Computed values

Q: What does r2SCAN+rVV10 give for WCl5 adsorbed on a full inhibitor layer of butanethiol (bound by BuSH → C4H9S* + ½ H2; 6.1 per nm²) on bare W(110) (1.48 nm² cell) (remark: not checked against measurements; the adsorbed precursor is ionized, so this holds only at about one per cell)?
A: The non-dissociative adsorption energy (negative if bound) is -1.18 eV.

Q: What does r2SCAN+rVV10 give for H2O adsorbed on a full inhibitor layer of 2,2,6,6-tetramethyl-3,5-heptanedione (enol) (bound by Hthd + OH* → C11H19O2* + H2O; 1.7 per nm²) on amorphous HfO₂ surface with an OH density of 6.7 nm⁻² (surface cell area 1.19 nm²) (remark: this method missed its lab check on layers' densities and losses; one patch of a glass that a learned potential made)?
A: The non-dissociative adsorption energy (negative if bound) is -1.15 eV.